Calculations on hcp cadmium (pressurized to 8 GPa) with PBEsol yield an electronic density of states near the Fermi level (within about 0.2 eV) of 0.190 states/eV per atom, a Fermi velocity averaged over the Fermi surface of 14.75 10⁵ m/s, an orientationally averaged unscreened plasma frequency of 8.214 eV, a Drude ħω_p (ab-plane component) of 7.550 eV, an unscreened plasma frequency along c of 9.403 eV and a mean ρ0 × λ over crystal directions of 11.70 10⁻¹⁶ Ω m².
Calculations on monoclinic CGeSi2 [Pm, monoclinic] with PBE+D3 yield an electronic density of states near the Fermi level (within about 0.2 eV) of 0.068 states/eV per atom.
With r2SCAN+D3(BJ), we obtain for trigonal AgAu2In2 [P3m1, trigonal] (biaxial ε∥ = +3%, (0001) plane) (remark: doubtful) an electronic density of states near the Fermi level (within about 0.2 eV) of 0.355 states/eV per atom.
With PBEsol, we obtain for a sheet of PtSSe (+4.8% biaxial strain in its plane) (remark: doubtful) an IP of 6.0 eV.